Calculations on free-standing 1T-SnSe₂ ML with O₂ in place of one Se atom with r2SCAN+rVV10 (remark: the same atoms are lower as another defect; such values missed their lab check) yield a (2+/0) charge transition level above the VBM of -0.10 eV, a (2+/0) charge transition level below the CBM of 1.20 eV and a (+2/0) charge transition level relative to the vacuum level of -6.43 eV.

With LAK ΔSCF on r2SCAN geometries, we obtain for an In atom (neighbours O at 2.06, 2.08, 2.19 and 2.27 Å; H at 1.85 Å; nearest metal In at 3.13 Å; 1.85 Å from the defect) at an O vacancy holding two H (charge +2; as one H on metal and a hydroxyl; the missing O was bonded to 2 In and 1 Zn; nearest metals In at 2.0 Å, In at 2.3 Å, Zn at 2.7 Å, Ga at 3.4 Å and Ga at 3.6 Å) in a-InGaZnO₄ (remark: not checked against measurements; a learned potential made the glass; the structure isn't a minimum in HSE06; without the cell's charged background, about 0.2 eV higher per unit of positive charge) an In 3d binding energy relative to the average for indium in the defect-free film of 0.52 eV.